{"formula": "SrIn8", "sg": "I4/mmm, #139", "case": "neutral strontium-on-indium antisite defect (Sr_In) (next to 11 In and 1 Sr), periodic cell with 27 atoms", "xc": "LDA", "density of states within about 0.4 eV of the Fermi level [states/eV per atom]": 0.443}
{"formula": "MgScPd4Ga2", "sg": "R-3m", "xc": "rev-vdW-DF2", "density of states within about 0.4 eV of the Fermi level [states/eV per atom]": 0.444}
{"formula": "FePt3Au2", "sg": "C2/m, #12", "xc": "r²SCAN", "density of states within about 0.4 eV of the Fermi level [states/eV per atom]": 0.639, "spin polarisation near the Fermi level [%]": -41.31, "largest spin moment on one atom [μB]": 3.396, "energy of mixing from FePt5 and FeAu5 in the C2/m structure [meV/atom]": 14.07}
{"formula": "SnSi6C2Ge5", "sg": "P1", "case": "neutral C vacancy (next to 3 Si and 1 Sn), 28-atom cell", "xc": "MS1", "density of states within about 0.4 eV of the Fermi level [states/eV per atom]": 0.181}
{"formula": "SrRhZnIn", "sg": "R3m, #160", "case": "substitutional gold on the rhodium site (Au_Rh), sublattice concentration 1/8", "xc": "HISS", "density of states within about 0.4 eV of the Fermi level [states/eV per atom]": 0.442}
{"formula": "Ti2In", "sg": "P6_3/mmc, #194", "case": "neutral oxygen interstitial (O_i), periodic cell with 36 atoms", "xc": "HSE06", "density of states within about 0.4 eV of the Fermi level [states/eV per atom]": 0.684}
{"formula": "IrB", "sg": "P63/mmc", "xc": "vdW-DF3-opt1", "density of states within about 0.4 eV of the Fermi level [states/eV per atom]": 0.149}
{"formula": "Sc2ZrCo3", "sg": "P4/mmm, #123", "xc": "HSEsol", "density of states within about 0.4 eV of the Fermi level [states/eV per atom]": 0.367, "spin polarisation near the Fermi level [%]": 18.66, "largest spin moment on one atom [μB]": 1.496}
{"formula": "vanadium monoboride", "sg": "P2_1/m, #11", "xc": "MS-PBEl", "density of states within about 0.4 eV of the Fermi level [states/eV per atom]": 0.308}
{"formula": "NbNi3", "sg": "R-3m", "xc": "HSE12", "density of states within about 0.4 eV of the Fermi level [states/eV per atom]": 0.287}
{"formula": "Mg3Pd2Ag3", "sg": "P-62m, #189", "case": "substitutional cadmium on the magnesium site (Cd_Mg), sublattice concentration 1/9", "xc": "HSE03", "density of states within about 0.4 eV of the Fermi level [states/eV per atom]": 0.291}
{"formula": "TiNi6Ge", "sg": "P4/mmm, #123", "xc": "LDA", "density of states within about 0.4 eV of the Fermi level [states/eV per atom]": 0.605}
{"formula": "Eu2PtCuAl4", "sg": "Pm, #6", "xc": "r²SCAN", "density of states within about 0.4 eV of the Fermi level [states/eV per atom]": 1.751, "spin polarisation near the Fermi level [%]": 75.84, "largest spin moment on one atom [μB]": 6.856}
{"formula": "Li2MgIr", "sg": "P-43m, #215", "case": "substitutional cadmium on the magnesium site (Cd_Mg) (next to 4 Ir, 4 Li and 6 Mg), sublattice concentration 1/8", "xc": "PBEsol", "density of states within about 0.4 eV of the Fermi level [states/eV per atom]": 0.336}
{"formula": "SrAuP", "sg": "Pmmm, #47", "case": "neutral strontium vacancy (V_Sr) (next to 4 Au and 8 P), periodic cell with 24 atoms", "xc": "PBEsol", "density of states within about 0.4 eV of the Fermi level [states/eV per atom]": 0.322}
{"formula": "Ta4SbS7", "sg": "P-6m2", "case": "middle pair", "xc": "rVV10", "density of states within about 0.4 eV of the Fermi level [states/eV per atom]": 0.603, "interaction energy of the pair (negative for attraction) [eV]": 0.081}
{"formula": "La2Cu3Ge", "sg": "Fmmm, #69", "xc": "r2SCAN+SOC", "density of states within about 0.4 eV of the Fermi level [states/eV per atom]": 0.614}
{"formula": "Nb3Te4", "sg": "P6_3/m, #176", "case": "substitutional chlorine on the tellurium site (Cl_Te) (6-fold site), sublattice concentration 1/16", "xc": "r2SCAN+D3(BJ)", "density of states within about 0.4 eV of the Fermi level [states/eV per atom]": 0.366}
{"formula": "Hf2MnFeIr2Al2", "sg": "P-4m2, #115", "xc": "PBEsol", "density of states within about 0.4 eV of the Fermi level [states/eV per atom]": 0.649, "spin polarisation near the Fermi level [%]": -53.98, "largest spin moment on one atom [μB]": 1.007}
{"formula": "ScRh6Ga5", "sg": "Cmmm, #65", "xc": "optB88-vdW", "density of states within about 0.4 eV of the Fermi level [states/eV per atom]": 0.382}
{"formula": "Pt2Cu3Al4", "sg": "P2/m, #10", "case": "neutral copper vacancy (V_Cu) (next to 5 Al, 2 Cu and 3 Pt), periodic cell with 36 atoms", "xc": "HISS", "density of states within about 0.4 eV of the Fermi level [states/eV per atom]": 0.283}
{"formula": "Rh3PtAl4", "sg": "P4/mmm", "case": "neutral Pt vacancy, 32-atom cell", "xc": "MGGAC", "density of states within about 0.4 eV of the Fermi level [states/eV per atom]": 0.293}
{"formula": "LaPd9In2", "sg": "P4/mmm, #123", "case": "neutral palladium vacancy (V_Pd) (site 2 of 4), periodic cell with 24 atoms", "xc": "PBEsol", "density of states within about 0.4 eV of the Fermi level [states/eV per atom]": 0.594}
{"formula": "Y6Ge3Se2Te", "sg": "C2/m, #12", "case": "neutral selenium vacancy (V_Se), periodic cell with 36 atoms", "xc": "PBEsol", "density of states within about 0.4 eV of the Fermi level [states/eV per atom]": 0.336}